DFT results

Within DFT (r2SCAN), AsGeLa2Pd2 (No. 187) is found to have an imaginary part of the interband dielectric function at 3 eV of 10 and an imaginary part of the interband dielectric function at 5 eV of 8.0.
P2PdTa (No. 62) was studied in DFT (r2SCAN), where its imaginary part of the interband dielectric function at 3 eV equals 15 and its imaginary part of the interband dielectric function at 5 eV equals 12.
Within DFT (r2SCAN), Au6BaCa2 (No. 71) is found to have an imaginary part of the interband dielectric function at 0.5 eV of 37, an imaginary part of the interband dielectric function at 0.75 eV of 19, an imaginary part of the interband dielectric function at 1 eV of 16, an imaginary part of the interband dielectric function at 1.25 eV of 14, an imaginary part of the interband dielectric function at 1.5 eV of 15 and an imaginary part of the interband dielectric function at 2 eV of 16.
Within DFT (r2SCAN), Sc3MgC4 (Immm) is found to have an imaginary part of the interband dielectric function at 0.5 eV of 36, an imaginary part of the interband dielectric function at 0.75 eV of 30, an imaginary part of the interband dielectric function at 1 eV of 20, an imaginary part of the interband dielectric function at 1.25 eV of 14, an imaginary part of the interband dielectric function at 1.5 eV of 14 and an imaginary part of the interband dielectric function at 2 eV of 11.
Within DFT (r2SCAN), N2TaTi3 (No. 63) is found to have an imaginary part of the interband dielectric function at 3 eV of 14 and an imaginary part of the interband dielectric function at 5 eV of 8.0.
Within DFT (r2SCAN), TaVAl2 (I4/mmm) is found to have an imaginary part of the interband dielectric function at 0.5 eV of 84, an imaginary part of the interband dielectric function at 0.75 eV of 56, an imaginary part of the interband dielectric function at 1 eV of 39, an imaginary part of the interband dielectric function at 1.25 eV of 27, an imaginary part of the interband dielectric function at 1.5 eV of 23 and an imaginary part of the interband dielectric function at 2 eV of 16.
AuZn3Zr (No. 11) was studied in DFT (r2SCAN), where its imaginary part of the interband dielectric function at 0.5 eV equals 76, its imaginary part of the interband dielectric function at 0.75 eV equals 58, its imaginary part of the interband dielectric function at 1 eV equals 44, its imaginary part of the interband dielectric function at 1.25 eV equals 33, its imaginary part of the interband dielectric function at 1.5 eV equals 26 and its imaginary part of the interband dielectric function at 2 eV equals 16.
Mg3Au12In (P4/mmm) was studied in DFT (r2SCAN), where its imaginary part of the interband dielectric function at 3 eV equals 8.1 and its imaginary part of the interband dielectric function at 5 eV equals 4.5.
Ba4MgO12Sb3 (No. 229) was studied in DFT (r2SCAN), where its imaginary part of the interband dielectric function at 0.5 eV equals 0.00, its imaginary part of the interband dielectric function at 0.75 eV equals 0.20, its imaginary part of the interband dielectric function at 1 eV equals 0.65, its imaginary part of the interband dielectric function at 1.25 eV equals 0.30, its imaginary part of the interband dielectric function at 1.5 eV equals 0.12 and its imaginary part of the interband dielectric function at 2 eV equals 0.06.
Within DFT (r2SCAN), IrRh2Sc3Sn3 (No. 189) is found to have an imaginary part of the interband dielectric function at 0.5 eV of 49, an imaginary part of the interband dielectric function at 0.75 eV of 19, an imaginary part of the interband dielectric function at 1 eV of 11, an imaginary part of the interband dielectric function at 1.25 eV of 10, an imaginary part of the interband dielectric function at 1.5 eV of 13 and an imaginary part of the interband dielectric function at 2 eV of 24.
Within DFT (r2SCAN), CuZn3Zr (No. 11) is found to have an imaginary part of the interband dielectric function at 3 eV of 15 and an imaginary part of the interband dielectric function at 5 eV of 10.
Within DFT (r2SCAN), AlGa3 (No. 44) is found to have an imaginary part of the interband dielectric function at 3 eV of 2.7 and an imaginary part of the interband dielectric function at 5 eV of 0.74.
YMgPd5As2 (P4/mmm) was studied in DFT (r2SCAN), where its imaginary part of the interband dielectric function at 3 eV equals 10 and its imaginary part of the interband dielectric function at 5 eV equals 5.8.
Ge2SnY2 (No. 65) was studied in DFT (r2SCAN), where its imaginary part of the interband dielectric function at 3 eV equals 16 and its imaginary part of the interband dielectric function at 5 eV equals 7.6.
Within DFT (r2SCAN), La2MgZn3In4 (P-4m2) is found to have an imaginary part of the interband dielectric function at 0.5 eV of 36, an imaginary part of the interband dielectric function at 0.75 eV of 35, an imaginary part of the interband dielectric function at 1 eV of 33, an imaginary part of the interband dielectric function at 1.25 eV of 32, an imaginary part of the interband dielectric function at 1.5 eV of 28 and an imaginary part of the interband dielectric function at 2 eV of 22.
Within r2SCAN+rVV10, Ni2Sb2Ta (No. 62) is found to have an imaginary part of the interband dielectric function at 0.5 eV of 28, an imaginary part of the interband dielectric function at 0.75 eV of 22, an imaginary part of the interband dielectric function at 1 eV of 14, an imaginary part of the interband dielectric function at 1.25 eV of 17, an imaginary part of the interband dielectric function at 1.5 eV of 17 and an imaginary part of the interband dielectric function at 2 eV of 16.
Within DFT (r2SCAN), Er5Mg24 (No. 217) is found to have an imaginary part of the interband dielectric function at 3 eV of 8.0 and an imaginary part of the interband dielectric function at 5 eV of 2.7.
Within DFT (r2SCAN), CaIr2La3 (No. 72) is found to have an imaginary part of the interband dielectric function at 3 eV of 13 and an imaginary part of the interband dielectric function at 5 eV of 7.3.
ScPtAu2 (I-4m2) was studied in DFT (r2SCAN), where its imaginary part of the interband dielectric function at 0.5 eV equals 1.0, its imaginary part of the interband dielectric function at 0.75 eV equals 6.6, its imaginary part of the interband dielectric function at 1 eV equals 9.4, its imaginary part of the interband dielectric function at 1.25 eV equals 13, its imaginary part of the interband dielectric function at 1.5 eV equals 16 and its imaginary part of the interband dielectric function at 2 eV equals 27.
Ag7Cu2Pd2 (No. 12) was studied in DFT (r2SCAN), where its imaginary part of the interband dielectric function at 3 eV equals 8.2 and its imaginary part of the interband dielectric function at 5 eV equals 3.8.
Within DFT (r2SCAN), PdRhSn2Sr (No. 119) is found to have an imaginary part of the interband dielectric function at 3 eV of 9.8 and an imaginary part of the interband dielectric function at 5 eV of 6.1.
Within DFT (r2SCAN), Ni3Pd2Ta (No. 65) is found to have an imaginary part of the interband dielectric function at 0.5 eV of 68, an imaginary part of the interband dielectric function at 0.75 eV of 39, an imaginary part of the interband dielectric function at 1 eV of 35, an imaginary part of the interband dielectric function at 1.25 eV of 46, an imaginary part of the interband dielectric function at 1.5 eV of 54 and an imaginary part of the interband dielectric function at 2 eV of 28.
Within DFT (r2SCAN), Ge2Pd3Rh (No. 26) is found to have an imaginary part of the interband dielectric function at 3 eV of 14 and an imaginary part of the interband dielectric function at 5 eV of 7.7.
Within DFT (r2SCAN), LaNi2Zn3 (No. 191) is found to have an imaginary part of the interband dielectric function at 3 eV of 9.9 and an imaginary part of the interband dielectric function at 5 eV of 5.8.